DFT results

| Compound | Space group | System | Theory | Remark | Result | experiment |
|---|---|---|---|---|---|---|
| ordered Mg0.25Cd0.25Zn0.5S | P3m1, No. 156 | (11-20) surface, 7.8 Å slab | PBE | doubtful: it includes the strain energy of another functional's geometry | surface energy 0.4 J/m² | - |
| ordered Hf0.5Zr0.5S2 | I-4m2, No. 119 | (100) surface, 10.1 Å slab | MACE-MPA-0 (machine-learned potential) | - | surface energy 0.2 J/m² | - |
| ordered In0.5Ga0.5Sb | - | slab cut parallel to the (11-20) plane, roughly 9 angstroms thick | PBE | - | calculated smallest direct gap 1.145 eV | - |
| Mn1 Te2 | Pa-3, No. 205 | - | LDA | - | density of states within about 0.4 eV of the Fermi level 0.794 states/eV per atom; spin polarisation near the Fermi level -26.85 %; largest spin moment on one atom 3.282 μB | ordered moment = 5 μB (cubic, for Mn, 4.2 K) |